Computed values

r2SCAN+U gives CaNi2F6 (calcium nickel fluoride) in #162 an upper limit of the phonon spectrum of 519 cm-1, a highest LO phonon frequency at Γ of 519 cm-1, a phonon band centre of 276 cm-1, a Debye characteristic temperature from the first moment of the phonon spectrum of 529 K, a largest phonon DOS gap of 0 cm-1 and an energy of zero-point lattice vibrations of 51.3 meV per atom.
DFT-r2SCAN gives BaCu4TiO(PO4)4 in #90 an upper limit of the phonon spectrum of 1184 cm-1, a highest LO phonon frequency at Γ of 1181 cm-1, a phonon band centre of 464 cm-1, a Debye characteristic temperature from the first moment of the phonon spectrum of 889 K, a largest phonon DOS gap of 162 cm-1 and an energy of zero-point lattice vibrations of 86.2 meV per atom.
DFT-r2SCAN predicts that tetragonal molybdenum digermanide has an upper limit of the phonon spectrum of 295 cm-1, a phonon band centre of 188 cm-1, a Debye characteristic temperature from the first moment of the phonon spectrum of 361 K, a largest phonon DOS gap of 0 cm-1, an energy of zero-point lattice vibrations of 35.0 meV per atom and a specific heat cv at 298 K of 0.289 J/g·K.
DFT-r2SCAN gives Ag3Sb4F24 in #220 (remark: has imaginary modes; may be too low, without LO-TO splitting) an upper limit of the phonon spectrum of 655 cm-1.